formula & symmetry & case & functional & remark & substitution energy [eV] \\
\hline
Sc3Bi2Se & C2/m & Pb_Bi (site 2 of 3), 1 in 12 & r2SCAN-L & doubtful: it includes the strain energy of another functional's geometry & 0.5 \\